Calculated properties

Bi2PoTe2 in #12, temperature: 300 | scattering in proportion to the density of states in r2SCAN with spin-orbit coupling | thermoelectric power of the undoped compound at 300 K, with relaxation time inversely proportional to the density of states -5 μV K⁻¹